{"formula": "bare (001) surface of monoclinic HfO₂", "case": "surface Hf atom (bonded to 6 O, and to F of the adsorbate; 1.2 Å below the adsorbate-free surface's top heavy atom) beside reacted MoF6 (split into F4Mo (on Hf and O) and 2 × F (on Hf)), areal coverage of 0.95 per square nanometer", "xc": "r²SCAN+rVV10", "remark": "the surface is metastable, as it has a lower form; other products may be lower", "d_min(Hf–O) [Å]": 1.99, "distance from Hf to its farthest bonded O neighbor [Å]": 2.38, "length of the Hf-F bond to the adsorbed species [Å]": 2.24}